Calculated properties

formula	case	method	remark	log10 of the equilibrium fractional coverage by the intact molecule, ignoring reactions (250 °C)
methylated amorphous SiO2 as a model for SiOCH, with 2.8 Si–CH3 nm⁻² and 1.4 OH nm⁻²	1,3-diisopropylimidazol-2-ylidene adsorbed, 1.45 nm² supercell, gas pressure 10 Pa	transition-state theory on r2SCAN+rVV10	not checked against measurements; one patch of a glass that a learned potential made; the slab may have a lower form	-6.6
amorphous Si3N4 with 4.3 NH2 and 4.3 NH per nm²	tricarbonyl(cycloheptatriene)molybdenum adsorbed on a full inhibitor layer of butanal (bound by butanal → C4H8O*; 0.9 per nm²), 1.16 nm² cell, gas at 10 Pa	transition-state theory on optB88-vdW//r2SCAN+rVV10	not checked against measurements; one patch of a glass that a learned potential made; the slab has a lower form; with estimated vibrations	-4.4
clean tungsten (110) surface	dicarbonyl(methylcyclopentadienyl)(nitrosyl)molybdenum adsorbed on a full inhibitor layer of butanethiol (bound by BuSH → C4H9* + S* + ½ H2; 2.7 per nm²), less one molecule per cell,, 1.48 nm² supercell, gas pressure 10 Pa	transition-state theory on optB88-vdW//r2SCAN+rVV10	not checked against measurements; with estimated vibrations	-3.9